Computed values

AlSb [F-43m], As on Al's site, neutral, 1e20 defects/cm³
functional: r2SCAN + T-matrix and Boltzmann transport
remark: this method missed its lab check
phonon thermal conductivity at room temperature with the defect's mass mismatch but unchanged force constants: 46.7 W m-1 K-1
κ_lat at room temperature with the defect modeled as a pure force-constant perturbation: 22.4 W m-1 K-1

zincblende Si0.5Ge0.5 [F-43m, cubic], B interstitial defect, chemically ordered alloy, total spin moment of 1 μ_B in the 0 charge state and 0 μ_B in the -1 charge state, with the -1 state in a metastable geometry
functional: HSE06 hybrid DFT
remark: one charge is never the lowest (negative U); a lower electronic state was found; such energies were too low in their lab check
vertical photoionisation energy for electron release from charge state -1: 0.44 eV
vertical emission energy for radiative capture of a hole by the defect in charge state -1: 0.65 eV

CuAl2 [I4/mcm, tetragonal], unsupported 3.96-nm-thick nanosheet with (110) faces, made, 37 atomic layers, symmetric Al termination, as-cut d12 = 1.35 Å to the subsurface Al layer
functional: r2SCAN meta-GGA
density of states at the Fermi level: 0.322 states/(eV atom)

alpha-quartz SiO2 [P3221], Ir on Si's site, charge +2, spin 1/2, about C2 symmetry, nucleus: O with 1 Si at 1.74 Å and 1 Ir at 1.80 Å, 1.8 Å from the atom with the most spin, mean of 2 alike
functional: r2SCAN on HSE06 geometries
remark: in a test radical the isotropic part was over 25% off the all-electron value
isotropic ¹⁷O hyperfine constant A_iso: -17.2 MHz
axial component of the ¹⁷O hyperfine tensor, (A∥ − A_iso)/2: -25.8 MHz

clean Ru(0001) surface, band of the antisymmetric Ru-O stretch of O bonded to three Ru (2 modes per cell) at the reacting site after the step MoO2Cl2 → MoOCl2* + O*, cell area 1.0 nm²
functional: r2SCAN+rVV10
remark: such values missed their lab check in r2SCAN+rVV10; the product may have lower forms
lowest harmonic frequency in the band: 433 1/cm
ν̃_harm of the band's highest-wavenumber component: 441 1/cm

the reaction RhO(MeCp)* → Rh(MeCp)* + O* on Rh(111)
functional: r2SCAN+rVV10//rev-vdW-DF2
remark: this method puts whole depositions too far uphill; the slab's lower magnetic state isn't used
energy change of the surface reaction, each species adsorbed on its own: -0.28 eV

single gas-phase pair of neutral B and Ne atoms, energy: CM frame, scattering: classical, potential: repulsive part, state: lowest found
functional: scalar-relativistic PBE0
remark: not checked against measurements
momentum-transfer cross section at 100 eV: 1.28 Å²
momentum-transfer cross section at 300 eV: 0.671 Å²
momentum-transfer cross section at 1000 eV: 0.246 Å²
momentum-transfer cross section at 3000 eV: 0.0793 Å²

the gas-phase dissociative ionization e⁻ + TaCl5(C2H4) → TaCl5⁺ + C2H4 + 2 e⁻
functional: B2GP-PLYP-D3(BJ)//ωB97X-D3(BJ)
remark: not checked against measurements
reaction threshold energy from thermochemistry at 0 K: 10.60 eV

amorphous In2O3, In atom (bonded to 6 O; 3.85 Å from the defect) at an O vacancy holding two H (charge 0; as two H on metals; the missing O was bonded to 4 In; nearest metals In at 2.0 Å, In at 2.1 Å, In at 2.9 Å, In at 3.2 Å and In at 3.6 Å)
functional: r2SCAN meta-GGA
remark: such values missed their lab check, which had only other elements; a learned potential made the glass; the structure isn't a minimum in HSE06; the sign means little, as η is near 1
indium-115 quadrupolar coupling C_Q: -142 MHz
quadrupolar asymmetry parameter ηQ: 0.99

C-type Y2O3, Nb-for-Y substitution, site 8a, first coordination shell 6 × O, average site–O distance 2.28 Å
functional: HSE06 hybrid DFT
remark: less sure for a partly filled d or f shell; the host's gap may be too narrow
(2+/+) CTL above the VBM: 3.61 eV
(2+/+) CTL below the CBM: 2.04 eV
(+/0) CTL above the VBM: 4.47 eV
(+/0) CTL below the CBM: 1.18 eV
(0/-) CTL above the VBM: 5.05 eV
(0/-) CTL below the CBM: 0.61 eV

HfO2 [P42/nmc], N on O's site
functional: DD-RSH-CAM
remark: an unsure finite-size correction; this method missed its lab check
(5+/4+) CTL above the VBM: 2.37 eV
(5+/4+) CTL below the CBM: 4.95 eV

amorphous InGaZnO4 (cooled at 3 K/ps), O atom (bonded to 1 In, 1 Ga and 1 Zn; 3.99 Å from the defect) at interstitial H (charge -1; as a hydroxyl; nearest metals Ga at 2.2 Å, In at 2.5 Å, Zn at 2.6 Å, Ga at 2.7 Å and Ga at 2.8 Å)
functional: r2SCAN meta-GGA
remark: such values missed their lab check; a learned potential made the glass; it may ionize in a larger cell; metals trap two of the electrons, and in HSE06 such forms are almost never as stable as charge +1; includes a lasting rearrangement of the glass
¹⁷O quadrupolar coupling constant C_Q: 5.23 MHz
quadrupolar asymmetry parameter ηQ: 0.56

the gas-phase dissociation CF3CH2CH3 → CH3CHCF3 + H, parent molecule: 1,1,1-trifluoropropane
functional: r2SCAN-D4//ωB97X-D3(BJ)
remark: not checked against measurements
dissociation energy at 0 K: 4.03 eV

SiFI on Si-terminated CoSi2(111)
functional: RPBE//rev-vdW-DF2
remark: the same calculation in rev-vdW-DF2 missed its lab check
E_form using HF, SiH4, HI and H2 gases as references: -2.02 eV

the aqueous conversion of [ZrF(H2O)7]³⁺ (dodecahedral, singlet) to [ZrF(H2O)6]³⁺ (capped octahedral, singlet), balanced by liquid water
functional: r2SCAN-D4/SMD//B3LYP-D4 with no outer waters
remark: not checked against measurements
change in standard Gibbs free energy at 25 °C: 11.4 kJ/mol

TiSi2 [Cmcm, orthorhombic], neutral Ti vacancy defect, Ti chemical potential set to that of the pure element
functional: r2SCAN meta-GGA
remark: not checked against measurements
ΔEf: 2.9 eV